Computed values

K₂SCl₆ in Fm3̄m was studied in DFT (r2SCAN), where its electronic band gap at the r2SCAN level without SOC equals 2.09 eV.